DFT results

| compound | symmetry | case | method | d<sub>NN</sub>(Mg) at the dislocation core, q = +1 [Å] | net atomic charge of Mg at the dislocation core from Löwdin population analysis, charge state +1 [e] | separation between the most favourable binding site and the centre of the dislocation core in charge state +1 [Å] | excess Voronoi volume of its most stable site in the clean dislocation core, for charge state +1 [%] |
|---|---|---|---|---|---|---|---|
| aluminium arsenide (AlAs) | F-43m | Mg_Al substitutional defect at a 90° Shockley partial with Al core, Burgers vector 1/6⟨112⟩, line along ⟨110⟩, glide plane (111), core structure: glide set, with the double-period reconstruction, one defect per 16.1 Å of line | DFT-r2SCAN | 2.53 | 1.44 | 2.9 | 5.0 |